First-principles data

Task: estimate the PBEsol on HSE06 geometries result for a Ru interstitial (Ruᵢ) in α-aluminum oxide [R3̄c] (charge -1, spin 1/2, about C1 symmetry, nucleus: Al with 6 O at 1.80 to 1.99 Å, 4.55 Å from the atom with the most spin) (remark: this charge is never the stable one).
Answer: quadrupole coupling constant CQ(²⁷Al) -4.74 MHz and atomic spin population (Voronoi partitioning) 0.009 electrons